DFT results

Sr2PtIn3 (space group Cm) / DFT (PBEsol) / phonon contribution to the resistivity at T = 300 K along the best-conducting axis 25.78 micro-ohm cm / ratio of the resistivity along the least conductive direction to that along the most conductive 2.51 / Ziman resistivity ρe-ph at T = 77 K 7.29 micro-ohm cm / phonon-limited (1/ρ)(dρ/dT) at T = 300 K 0.342 % per K / Drude scattering time τ at 300 K 13.8 fs / plasma frequency (PBEsol) 3.25 eV